Calculated properties

We ran vdW-DF2 on Al-site Si (SiAl) in AlZn2Au4Mg [R-3m] (1 in 4) and found that its DOS within ~0.4 eV of EF is 0.270 states/eV per atom.